## zinc blende GaAs, -2% biaxial strain in the (110) plane
MACE-MPA-0 (machine-learned potential) results
lowest optical phonon at the zone centre (negative if imaginary): 254.0 cm⁻¹

## Al$_3$As$_2$Sb (#156), -4.5% biaxial strain in the (11-20) plane, other dimensions held
PET-OMat-S+D3(BJ) (machine-learned potential) results
lowest optical phonon at the zone centre (negative if imaginary): 31.12 cm⁻¹

## Al$_3$PAs$_2$ (#44)
SevenNet-0 (machine-learned potential) results
lowest optical phonon at the zone centre (negative if imaginary): 105.4 cm⁻¹

## LaB$_2$ (#191), -1.5% biaxial strain in the (11-20) plane
PBEsol results
lowest optical phonon at the zone centre (negative if imaginary): 299.8 cm⁻¹

## wurtzite BeS, at 10 GPa
PBE results
lowest optical phonon at the zone centre (negative if imaginary): 157.6 cm⁻¹
mean electronic relative permittivity: 5.429

## Pd$_3$Cd$_4$ (#12)
PET-OMat-S (machine-learned potential) results
lowest optical phonon at the zone centre (negative if imaginary): 36.77 cm⁻¹

## S (#154)
r2SCAN results
remark: doubtful: it relaxed to a cell whose proportions differ from the given one's by over 8%
lowest optical phonon at the zone centre (negative if imaginary): 92.95 cm⁻¹

## InGaS$_3$ (#161), +3% biaxial strain in the (0001) plane, other dimensions held
r2SCAN results
lowest optical phonon at the zone centre (negative if imaginary): 45.37 cm⁻¹